{"formula": "gallium nitride", "case": "Fe–Si defect pair (Fe_Ga–Si_Ga), charge +1, spin 5/2, about C1 symmetry, nucleus: Ga with 4 N at 1.94 to 1.96 Å, 3.18 Å from the atom with the most spin", "xc": "HSE", "e²qQ/h for ⁶⁹Ga [MHz]": 5.46, "η": 0.57, "atomic spin population (Voronoi partitioning) [electrons]": 0.009, "s-orbital spin population in the atom's PAW sphere [electrons]": 0.002, "p-projected spin magnetization within the atom's PAW sphere [electrons]": 0.005, "d-orbital spin population in the atom's PAW sphere [electrons]": 0.004}
{"formula": "β-gallium(III) oxide", "sg": "C2/m", "case": "Cd on the Ga site (Cd_Ga), charge +1, spin 1, on the Ga site with 6 O at a mean 2.00 Å, about Cs symmetry, nucleus: Ga with 4 O at 1.82 to 1.89 Å, 3.33 Å from the atom with the most spin", "xc": "DD-PBE0 on HSE06 geometries", "e²qQ/h for ⁶⁹Ga [MHz]": 22.1, "atomic spin population (Voronoi partitioning) [electrons]": -0.002}